Compound & Symmetry & Case & Method & Remark & Result \\
\hline
BaCa3Ge2 & Pmc2_1 & - & HSE06 & - & calculated direct band gap 0.688 eV \\
Mg14YSc & P4/mmm & neutral antisite Y on the Sc sublattice, calculated in a cell of 64 atoms & HISS & - & electronic density of states near the Fermi level (within about 0.4 eV) 0.401 states/eV per atom \\
Sr2CaCu3O6 & C2/m & - & SevenNet-0 (machine-learned potential) & - & volume 13.1 Å³ per atom \\
Ga4NAs3 & Amm2 & neutral Li interstitial, 32-atom host supercell, chemical potentials taken from the elemental phases & HSE06 & doubtful: it includes the strain energy of another functional's geometry & E_f -1.09 eV \\